Calculated properties

With HSE06+D3, we obtain for AlInSe5 (Cc) a calculated energy gap of 2.3 eV.
Calculations on BaCaGa6SiGe (Amm2) with AM05 (remark: doubtful: it includes the strain energy of another functional's geometry) yield an energy of mixing ΔE_mix (reference states: Ba₂Ga₆SiGe and Ca₂Ga₆SiGe, both in space group Amm2) of 6.137 meV/atom.
Calculations on Co₄Pd (#166) with HSEsol (remark: doubtful: the cells may be in different spin or electronic states, so their differences needn't come from the stated change) yield a near-Fermi-level density of states (DOS, window half-width ≈ 0.2 eV) of 0.561 states/eV per atom, a spin polarization P close to the Fermi level of -61.95 % and a maximum local spin moment of 2.158 μ_B.
Calculations on ScTiCu₄Al₂ (110) (#141) (6.4 Å thick film) with HSE06 (remark: doubtful: it includes the strain energy of another functional's geometry) yield a surface formation energy of 1.7 J/m2.
Calculations on MoRu₃Al₂ (101) (#123) (8.5 Å thick film) with HISS yield a WF of 4.2 eV.
With AM05, we obtain for a La atom occupying a Nb lattice site in KNbO₃ (#6) (1-in-6 replacement) a total spin magnetic moment of the cell of 1.996 μ_B and a maximum local spin moment of 0.700 μ_B.
Calculations on Ag₄Cu₃ (#12) with r2SCAN yield a minimum interatomic distance of 2.478 angstrom.
With r2SCAN, we obtain for NiV2Se4 (P-1) (remark: doubtful: the average over energy may be far from the value at the Fermi level itself, and can even change the other way) a near-Fermi-level density of states (DOS, window half-width ≈ 0.4 eV) of 0.713 states/eV per atom.
With PBEsol, we obtain for Ti₄Mo (#87) a near-Fermi-level density of states (DOS, window half-width ≈ 0.2 eV) of 1.555 states/eV per atom.
Calculations on TaPd₅Al₄ (110) (#123) (6.3 Å thick film) with PET-OMat-S (machine-learned potential) yield a surface formation energy of 1.3 J/m2.
With HISS+SOC, we obtain for a sheet of AuTlBr4 (C2/m) (4 layers) a calculated energy gap of 1.9 eV.
Calculations on NiAu₄Zn₃ (110) (#123) (6.6 Å thick film) with PET-OMat-S (machine-learned potential) yield a surface formation energy of 0.8 J/m2.